Calculated properties

| crystal | theory | result |
|---|---|---|
| sample 1 of silicon contacted by amorphous Mo₀.₃₃Si₀.₆₇ with the Si atom at site 3 of plane 2 (adjacent to 1 Mo and 4 Si) replaced by In | r2SCAN (VASP, relaxed, spin orbit: False) | bulk-to-site segregation energy -1.72 eV; Φ_Bn shift 0.117 eV; volume change on adding the dopant 12.6 Å^3 |
| Cu Σ5(310) GB + 3 C_i (sites 1, 2, 3) | PET-MAD (a learned potential) | GB segregation energy E_seg per defect -0.0722 eV; grain boundary energy (GBE) 0.774 J/m²; excess free volume 1.06 Å |